Computed values

- α-Ga$_2$O$_3$ (R-3c, rhombohedral), Mn-for-Ga substitution (Mn$_\text{Ga}$), within the relaxation time approximation at 300 K, 1 × 10^20 defects per cm^3, each with charge +1 and 3 unpaired electrons, no scattering by free carriers: PBEsol (partly with r²SCAN force constants) + T-matrix and Boltzmann transport (remark: the same calculation in r2SCAN missed its lab check on dopants that give free carriers; the defect's scattering is probably a little low; leaves out scattering by the defect's spin or reorientation) frequency below which phonons contribute 50% of κ$_L$ 2.5 THz, phonon mean free path (MFP) at which cumulative κ reaches 50% of the total 66 nm